Task: estimate the r²SCAN result for Ti₅MnRh₄ (P4/mmm).
Answer: calculated band gap 0.00 eV